Computed values

formula, symmetry, functional, bulk modulus under hydrostatic pressure [GPa]
LuAgOSe, No. 129, "r²SCAN+rVV10, under hydrostatic pressure", 91
rhombohedral Pb₂ScNbO₆, No. 146, "r²SCAN+rVV10, under hydrostatic pressure", 117
K3RhF6, Fm-3m, "r²SCAN, under hydrostatic pressure", 43
Au2O(PO4), P-1, "r²SCAN+rVV10, under hydrostatic pressure", 19
Cs₂PtI₆, No. 225, "r²SCAN+rVV10, under hydrostatic pressure", 15
CaHfN₂, No. 166, "r²SCAN+rVV10, under hydrostatic pressure", 185
K₃SbS₄, No. 36, "r²SCAN+rVV10, under hydrostatic pressure", 19
CsNa2VO4, I-42m, "r²SCAN, under hydrostatic pressure", 45
Ag₂MnGaO₄, No. 12, "r²SCAN, under hydrostatic pressure", 140
Tl₂Zr(BO₃)₂, No. 166, "r²SCAN+rVV10, under hydrostatic pressure", 47
Cu₂PtCl₆, No. 12, "r²SCAN+rVV10, under hydrostatic pressure", 16
EuB2O4, Aea2, "r²SCAN, under hydrostatic pressure", 62
BaAu₂Se₂, No. 12, "r²SCAN+rVV10, under hydrostatic pressure", 50
SrPbTe₂, No. 166, "r²SCAN, under hydrostatic pressure", 38
RbBi₂F₇, No. 35, "r²SCAN, under hydrostatic pressure", 30
KAgO₂, No. 63, "r²SCAN+rVV10, under hydrostatic pressure", 22